Calculated properties

Cd₂Zn₃Se₃Te₂ [R3m], +1% (11-20) biaxial strain by DFT (LDA) → theoretical band gap 0.00 eV